{"formula": "Si (silicon)", "case": "As–Pt defect pair (As_Si–Pt_Si), net spin 0 μB at charge +1 and 1 μB at charge 0", "xc": "DFT-HSE06", "remark": "such values missed their lab check", "relaxation energy in charge state +1, from the equilibrium geometry of charge state 0 [eV]": 0.13, "Huang–Rhys factor in charge state +1, starting from the geometry of charge state 0": 6.4, "effective vibrational quantum ħΩ at charge +1 along the generalized coordinate Q between charge states +1 and 0 [meV]": 20, "relaxation energy in charge state 0, from the equilibrium geometry of charge state +1 [eV]": 0.12, "Huang–Rhys factor in charge state 0, starting from the geometry of charge state +1": 6.2, "effective vibrational quantum ħΩ at charge 0 along the generalized coordinate Q between charge states +1 and 0 [meV]": 20}
{"formula": "baddeleyite-type hafnia", "case": "F–Lu defect pair (F_O–Lu_Hf), on the O site with 3 Hf neighbours at a mean 2.08 Å, net spin 0 μB at charge 0 and 1 μB at charge -1", "xc": "DFT-r2SCAN", "remark": "depends on the cell's size; one charge would lose its carrier to a band; such values missed their lab check", "relaxation energy in charge state 0, from the equilibrium geometry of charge state -1 [eV]": 0.82, "Huang–Rhys factor in charge state 0, starting from the geometry of charge state -1": 19, "effective vibrational quantum ħΩ at charge 0 along the generalized coordinate Q between charge states 0 and -1 [meV]": 33, "effective vibrational quantum ħΩ at charge -1 along the generalized coordinate Q between charge states 0 and -1 [meV]": 22}
{"formula": "A-type lanthana", "case": "Cu atom occupying a La lattice site (Cu_La), net spin 2 μB at charge +2 and 1 μB at charge +1", "xc": "HISS", "remark": "it has rearranged away from the named sites; the same atoms are lower as another defect; such values missed their lab check", "relaxation energy in charge state +2, from the equilibrium geometry of charge state +1 [eV]": 1.11, "Huang–Rhys factor in charge state +2, starting from the geometry of charge state +1": 41, "effective vibrational quantum ħΩ at charge +2 along the generalized coordinate Q between charge states +2 and +1 [meV]": 22, "relaxation energy in charge state +1, from the equilibrium geometry of charge state +2 [eV]": 1.23, "Huang–Rhys factor in charge state +1, starting from the geometry of charge state +2": 43, "effective vibrational quantum ħΩ at charge +1 along the generalized coordinate Q between charge states +2 and +1 [meV]": 24}
{"formula": "GaN (gallium(III) nitride)", "case": "Cd–Mg defect pair (Cd_Ga–Mg_Ga), net spin 1 μB at charge -1 and 0 μB at charge -2", "xc": "DD-r2SCAN", "remark": "the pair isn't bound at some charges; such values missed their lab check", "relaxation energy in charge state -1, from the equilibrium geometry of charge state -2 [eV]": 0.47, "Huang–Rhys factor in charge state -1, starting from the geometry of charge state -2": 12, "effective vibrational quantum ħΩ at charge -1 along the generalized coordinate Q between charge states -1 and -2 [meV]": 32, "relaxation energy in charge state -2, from the equilibrium geometry of charge state -1 [eV]": 0.56, "Huang–Rhys factor in charge state -2, starting from the geometry of charge state -1": 13, "effective vibrational quantum ħΩ at charge -2 along the generalized coordinate Q between charge states -1 and -2 [meV]": 37}
{"formula": "tetragonal STO", "sg": "#140", "case": "Cu atom occupying a Ti lattice site (Cu_Ti), net spin 1 μB at charge 0 and 2 μB at charge -1, in a metastable form at charge 0", "xc": "DFT-HSE06", "remark": "may be a broken-symmetry spin state; depends on the cell's size; may include a distortion of the host itself; from an extrapolated curve; such values missed their lab check", "relaxation energy in charge state -1, from the equilibrium geometry of charge state 0 [eV]": 1.10, "Huang–Rhys factor in charge state -1, starting from the geometry of charge state 0": 28}
{"formula": "InGaZnO4 (IGZO)", "sg": "#10", "case": "N–Zn defect pair (N_O–Zn_Ga), with its cations ordered, on the O site with 2 Ga + 2 Zn neighbours at a mean 2.03 Å, net spin 1 μB at charge -1 and 0 μB at charge -2", "xc": "HISS", "remark": "the pair isn't bound at some charges; such values missed their lab check", "relaxation energy in charge state -1, from the equilibrium geometry of charge state -2 [eV]": 1.32, "Huang–Rhys factor in charge state -1, starting from the geometry of charge state -2": 58, "effective vibrational quantum ħΩ at charge -1 along the generalized coordinate Q between charge states -1 and -2 [meV]": 20, "relaxation energy in charge state -2, from the equilibrium geometry of charge state -1 [eV]": 1.41, "Huang–Rhys factor in charge state -2, starting from the geometry of charge state -1": 53, "effective vibrational quantum ħΩ at charge -2 along the generalized coordinate Q between charge states -1 and -2 [meV]": 23}
{"formula": "cubic calcium fluoride", "case": "vacancy on the F sublattice (V_F), net spin 1 μB at charge 0 and 0 μB at charge -1", "xc": "DFT-r2SCAN", "remark": "such values missed their lab check", "relaxation energy in charge state 0, from the equilibrium geometry of charge state -1 [eV]": 1.19, "Huang–Rhys factor in charge state 0, starting from the geometry of charge state -1": 27, "effective vibrational quantum ħΩ at charge 0 along the generalized coordinate Q between charge states 0 and -1 [meV]": 36, "relaxation energy in charge state -1, from the equilibrium geometry of charge state 0 [eV]": 1.07, "Huang–Rhys factor in charge state -1, starting from the geometry of charge state 0": 24, "effective vibrational quantum ħΩ at charge -1 along the generalized coordinate Q between charge states 0 and -1 [meV]": 35}
{"formula": "Ge (germanium)", "case": "B–N defect pair (B_Ge–N_Ge), net spin 2 μB at charge -2 and 1 μB at charge -3", "xc": "DFT-r2SCAN", "remark": "one charge is never the lowest (negative U); the spin is unsure; a lower electronic state was found; it has rearranged away from the named sites; the pair isn't bound at some charges; one charge would lose its carrier to a band; such values missed their lab check", "relaxation energy in charge state -2, from the equilibrium geometry of charge state -3 [eV]": 0.07, "Huang–Rhys factor in charge state -2, starting from the geometry of charge state -3": 5.5, "effective vibrational quantum ħΩ at charge -2 along the generalized coordinate Q between charge states -2 and -3 [meV]": 13, "effective vibrational quantum ħΩ at charge -3 along the generalized coordinate Q between charge states -2 and -3 [meV]": 13, "emission FWHM at 0 K for hole capture in charge state -3 [eV]": 0.06}
{"formula": "h-boron nitride", "sg": "#194", "case": "antisite B on the N sublattice (B_N), net spin 0 μB at charge 0 and 1 μB at charge -1", "xc": "DD-r2SCAN", "remark": "such values missed their lab check", "relaxation energy in charge state 0, from the equilibrium geometry of charge state -1 [eV]": 0.42, "Huang–Rhys factor in charge state 0, starting from the geometry of charge state -1": 7.6, "effective vibrational quantum ħΩ at charge 0 along the generalized coordinate Q between charge states 0 and -1 [meV]": 43, "relaxation energy in charge state -1, from the equilibrium geometry of charge state 0 [eV]": 0.39, "Huang–Rhys factor in charge state -1, starting from the geometry of charge state 0": 7.2, "effective vibrational quantum ħΩ at charge -1 along the generalized coordinate Q between charge states 0 and -1 [meV]": 40}
{"formula": "corundum (aluminum oxide)", "case": "C–vacancy defect pair (C_O–V_O), net spin 0 μB at charge +2 and 1 μB at charge +1, in a metastable form at charge +2", "xc": "DD-r2SCAN", "remark": "a lower electronic state was found; such values missed their lab check", "relaxation energy in charge state +2, from the equilibrium geometry of charge state +1 [eV]": 1.42, "relaxation energy in charge state +1, from the equilibrium geometry of charge state +2 [eV]": 3.66}
{"formula": "HfZrO4 (HZO)", "sg": "#7", "case": "Al–H defect pair (Al_Zr–H_i), net spin 1 μB at charge +1 and 0 μB at charge 0", "xc": "DFT-HSE06", "remark": "the same atoms are lower as another defect; from an extrapolated curve; such values missed their lab check", "relaxation energy in charge state +1, from the equilibrium geometry of charge state 0 [eV]": 1.32, "Huang–Rhys factor in charge state +1, starting from the geometry of charge state 0": 42}
{"formula": "4H-SiC", "sg": "P63mc", "case": "S on C's site next to a vacancy of Si, on the hexagonal site of C and the quasi-cubic site of Si, net spin 1 μB at charge -1 and 0 μB at charge -2", "xc": "HISS", "remark": "such values missed their lab check", "relaxation energy in charge state -1, from the equilibrium geometry of charge state -2 [eV]": 0.47, "Huang–Rhys factor in charge state -1, starting from the geometry of charge state -2": 6.3, "effective vibrational quantum ħΩ at charge -1 along the generalized coordinate Q between charge states -1 and -2 [meV]": 68, "relaxation energy in charge state -2, from the equilibrium geometry of charge state -1 [eV]": 0.47, "Huang–Rhys factor in charge state -2, starting from the geometry of charge state -1": 6.2, "effective vibrational quantum ħΩ at charge -2 along the generalized coordinate Q between charge states -1 and -2 [meV]": 71}
{"formula": "alpha-quartz silicon dioxide", "sg": "#154", "case": "Zr–vacancy defect pair (Zr_Si–V_Si), net spin 1 μB at charge +1 and 0 μB at charge 0", "xc": "DFT-r2SCAN", "remark": "from an extrapolated curve; such values missed their lab check", "relaxation energy in charge state +1, from the equilibrium geometry of charge state 0 [eV]": 1.10, "Huang–Rhys factor in charge state +1, starting from the geometry of charge state 0": 40}
{"formula": "rhombohedral LAO", "sg": "#167", "case": "Cu atom occupying an Al lattice site (Cu_Al), net spin 1 μB at charge +1 and 2 μB at charge 0", "xc": "HISS", "remark": "from an extrapolated curve; such values missed their lab check", "relaxation energy in charge state +1, from the equilibrium geometry of charge state 0 [eV]": 0.83, "Huang–Rhys factor in charge state +1, starting from the geometry of charge state 0": 16}
{"formula": "cubic BAs", "sg": "F-43m", "case": "Ti on B's site, net spin 1 μB at charge 0 and 2 μB at charge -1", "xc": "DFT-r2SCAN", "remark": "such values missed their lab check", "relaxation energy in charge state 0, from the equilibrium geometry of charge state -1 [eV]": 0.03, "Huang–Rhys factor in charge state 0, starting from the geometry of charge state -1": 1.0, "effective vibrational quantum ħΩ at charge 0 along the generalized coordinate Q between charge states 0 and -1 [meV]": 27, "relaxation energy in charge state -1, from the equilibrium geometry of charge state 0 [eV]": 0.03, "Huang–Rhys factor in charge state -1, starting from the geometry of charge state 0": 1.0, "effective vibrational quantum ħΩ at charge -1 along the generalized coordinate Q between charge states 0 and -1 [meV]": 27}
{"formula": "ZrSiO4 (zirconium orthosilicate)", "sg": "#141", "case": "P atom occupying a Si lattice site (P_Si), net spin 0 μB at charge +1 and 1 μB at charge 0", "xc": "DFT-HSE06", "remark": "one charge is never the lowest (negative U); such values missed their lab check", "relaxation energy in charge state +1, from the equilibrium geometry of charge state 0 [eV]": 0.86, "Huang–Rhys factor in charge state +1, starting from the geometry of charge state 0": 13, "effective vibrational quantum ħΩ at charge +1 along the generalized coordinate Q between charge states +1 and 0 [meV]": 55, "effective vibrational quantum ħΩ at charge 0 along the generalized coordinate Q between charge states +1 and 0 [meV]": 50, "emission FWHM at 0 K for hole capture in charge state 0 [eV]": 0.58}